* AlGaNP [P3m1, trigonal]: DFT-PBEsol (remark: doubtful: the cell and its end members may not have kept one structure) formation energy referenced to the P3m1 phases of Al2NP and Ga2NP 62.77 meV/atom